Simulation summary

With MACE-MPA-0 (machine-learned potential), we obtain for silver copper antimonide (AgCu$_{2}$Sb) (space group P3m1, #156) (+1.5% uniaxial deformation along [11-20], cell otherwise fixed) an energy relative to the unstrained structure of 1.222 meV atom⁻¹ and a uniaxial stress σ (positive in tension) of 1.449 GPa.
With MACE-MPA-0+D3(BJ) (machine-learned potential), we obtain for 2H-WSe$_{2}$ (-3.6% uniaxial deformation along [0001], cell otherwise fixed) an energy relative to the unstrained structure of 8.704 meV atom⁻¹ and a uniaxial stress σ (positive in tension) of -4.010 GPa.